Within r2SCAN+rVV10, Ba$_2$ZnS$_3$ (Pnma, orthorhombic) is found to have a lattice thermal conductivity in its best direction at 300 K by the Boltzmann equation in r2SCAN of 2.57 W/(m K).